DFT results

1. reaction Al(C2H5)(Cp)* → Al(C2H5)* + (Cp)* on Al-terminated Ni2Al3(10-11): rev-vdW-DF2 (remark: the saddle has no imaginary mode on a rigid slab) r(Al···C) of the scissile bond in the transition structure 2.67 Å, Bader charge on the adsorbate in the transition state (net) -1.71 e, zero-point energy contribution to the forward activation barrier -0.01 eV
2. melt-quenched amorphous InGaZnO₄ (quench rate 3 K/ps), O atom (neighbours Zn at 1.94 Å (which has 4 O), Zn at 2.03 Å (4 O), Zn at 2.11 Å (4 O), In at 2.13 Å (6 O); 3.46 Å from the defect) at an O vacancy (charge +2; the missing O was bonded to 2 In and 2 Zn; nearest metals Zn at 2.1 Å, In at 2.2 Å, In at 2.3 Å, Zn at 2.5 Å and Ga at 2.7 Å): LAK on r2SCAN geometries (remark: such values missed their lab check; a learned potential made the glass; includes a lasting rearrangement of the glass) oxygen-17 quadrupolar coupling C_Q -2.95 MHz, electric field gradient asymmetry parameter 0.45
3. amorphous In-Ga mixed oxide with a molar In-to-Ga ratio of 1:5, O atom (bonded to 1 In and 2 Ga; 3.12 Å from the defect) (the higher in coupling of 2 such) at interstitial H (charge -1; as a hydroxyl; nearest metals Ga at 2.4 Å, In at 2.6 Å, Ga at 2.7 Å, Ga at 2.9 Å and Ga at 2.9 Å): HSE06 on r2SCAN geometries (remark: such values missed their lab check; a learned potential made the glass; metals trap two of the electrons, and in HSE06 such forms are almost never as stable as charge +1) oxygen-17 quadrupolar coupling C_Q 6.00 MHz
4. pristine (110) facet of Mo, ordered monolayer of the thiol C11H25NS (R-SH → RS* + ½ H2, R = 11-aminoundecyl), 3.58 molecules per nm², 1 per cell: r2SCAN+rVV10 on rev-vdW-DF2 geometries (remark: not checked against measurements) energy of reaction per attached molecule starting from the unfunctionalised substrate and the gas (negative if downhill) -3.66 eV, work function of the unfunctionalized surface 4.76 eV
5. the first transition state in the aqueous cleavage of the Si-Si bond of SiH3-SiH3 (a cluster model of silicon) by OH⁻, no further explicit waters, etchant at 1 mol/L, associative path; at this point: Si-O forms: B3LYP-D4/C-PCM (remark: the vibrations don't confirm a saddle) Si–Si distance to the leaving group 2.334 Å, magnitude of the imaginary wavenumber 22 cm^-1, Si···O distance for the bond being formed 2.924 Å, angle between the incoming and leaving groups at the reaction center 68 degrees
6. transition state of phosphorus in-diffusion at the Co–Si-terminated CoSi₂(110) surface, 1.2 P atoms/nm², between its most stable site on the surface and that up to 2.15 Å deep: rev-vdW-DF2 (remark: the saddle leads to a state with a displaced host atom) P z-coordinate relative to the top atoms of the clean slab (positive towards vacuum) -2.01 Å, distance between P and the closest Co atom 2.19 Å, distance between P and the closest Si atom 2.32 Å, Bader effective charge of P -0.71 e
7. ZrF₄ in the amorphous phase, reaction ZrH3* + F* + H2(g) → ZrH4* + HF(g) at a top Zr atom (originally bonded to 6 F), 1.39 nm² cell: HSE06-D3(BJ)//r2SCAN+rVV10 (remark: not checked against measurements; one site of one small amorphous model) reaction energy of the ligand uptake step 1.93 eV
8. amorphous In-Ga-Zn oxide (In:Ga:Zn = 5:1:3), In atom (with a share of the trapped electrons; neighbours O at 2.16, 2.29, 2.31, 2.32 and 2.43 Å; nearest metal In at 2.92 Å; 1.91 Å from the defect) at an O vacancy holding one H (charge -1; as H on metal; the missing O was bonded to 4 In; nearest metals In at 1.8 Å, In at 1.9 Å, In at 2.1 Å, In at 2.8 Å and Ga at 3.7 Å): HSE06 ΔSCF on r2SCAN geometries (remark: not checked against measurements; a learned potential made the glass; it may ionize in a larger cell; metals trap two of the electrons, and in HSE06 such forms are almost never as stable as charge +1; without the cell's charged background, about 0.2 eV higher per unit of positive charge) In 3d chemical shift in binding energy, referenced to the average of all In sites in the defect-free film -0.44 eV
9. CHNC(CH₃)NCH* dissociation to CHNC(CH₃)NC* + H* on the RuAl(110) surface exposing both Al and Ru: rev-vdW-DF2 (remark: this method missed its lab check) reaction barrier measured from the adsorbed reactant 0.33 eV
10. rutile SnO₂, N substitutional on O next to a Zn substitutional on Sn, charge 0, spin 1/2, about C1 symmetry, nucleus: O with 3 Sn at 2.05 to 2.08 Å, 2.8 Å from the atom with the most spin: hybrid DFT (HSE06) isotropic hyperfine interaction with the oxygen-17 nucleus -9.19 MHz, ¹⁷O dipolar hyperfine coupling T (A∥ = a_iso + 2T) -4.66 MHz, ¹⁷O quadrupolar coupling constant CQ 6.46 MHz, asymmetry parameter η 0.16, atomic spin population (Voronoi partitioning) 0.025 electrons, l = 0 projected spin population in the atom's PAW sphere 0.001 electrons
11. corundum (Al₂O₃), Cl substitutional on O next to a Zr substitutional on Al, charge 0, spin 1, about C1 symmetry, nucleus: O with 3 Al at 1.82 to 1.95 Å and 1 Zr at 2.31 Å, 2.31 Å from the atom with the most spin: r2SCAN on HSE06 geometries (remark: the ground state is unsure; the sign means little, as η is near 1) ¹⁷O quadrupolar coupling constant CQ 2.64 MHz
12. reaction chd* → cyclo[CH₂CHCHCHCHCH]* + H* on Ru(0001) precovered with 2.0 CH₂CHCHCH₂ per nm², 1.02 nm² cell, chd: 1,3-cyclohexadiene: harmonic transition-state theory on optB88-vdW//rev-vdW-DF2 (remark: the same calculation in rev-vdW-DF2 missed its lab check on clean surfaces' barriers; the barrier may be too high, as the path starts above the reactants' lowest state; any barrier to entering the layer is left out; may be too fast, as any rise to the separated fragments isn't counted) decadic logarithm of the reactive sticking coefficient at 300 °C in the absence of blocking by the layer 0.0
13. bare θ-TaN(0001), ending in Ta, F atom (in F4Mo; bonded to Mo, and to Ta of the surface; one of 2 alike) of reacted MoF6 (split into F4Mo (on Ta) and 2 × F (on Ta)), coverage 1.12 per nm²: r2SCAN ΔSCF on r2SCAN+rVV10 geometries (remark: its lab check passed, but had no case like this; the surface is metastable, as it has a lower form; other products may be lower) F 1s binding energy (referenced to the Fermi level, calibrated to one measured line) 685.00 eV
14. aqueous [Ga(C5H8NO2)(H2O)4]²⁺, octahedral, singlet, ligand bound by 1 amine N and 1 carboxyl O; ligand, in any protonation state: L-prolinate: B3LYP-D4/C-PCM with 12 explicit outer waters avg. d(Ga–O_carboxyl) 1.970 Å, average Ga–N(amine) bond length 2.067 Å, mean Ga–O(water) bond distance 2.010 Å, number of hydrogen bonds accepted from the solute by outer-shell water molecules 8, no. of H-bonds accepted from outer H₂O 3
15. m-HfO₂, Ca substitutional on Hf next to an O monovacancy, on the O site with 3 Hf neighbours at a mean 2.08 Å, net spin 1 μB at charge +1 and 0 μB at charge 0: hybrid DFT (HSE06) (remark: one charge is never the lowest (negative U); the host also self-traps holes; from an extrapolated curve; such barriers missed their lab check, and real ones can be far lower) ΔEb for hole capture, q = 0 (classical, from potential energy curves along the configuration coordinate) 0.07 eV, Marcus barrier height for hole trapping at the defect with charge 0 0.08 eV
16. amorphous In-Zn mixed oxide with a molar In-to-Zn ratio of 1:1, O atom (bonded to 3 In and 1 Zn at 2.11 to 2.26 Å), defect-free, quenched sample 7: HSE06 on r2SCAN geometries (remark: such values missed their lab check; a learned potential made the glass) oxygen-17 quadrupolar coupling C_Q 2.94 MHz